trigonal In3NSb2 in No. 156
functional: r²SCAN
volume per atom: 28.1 Å3/atom

monoclinic HfWSi2 in No. 11
functional: HSE12s
volume per atom: 15.5 Å3/atom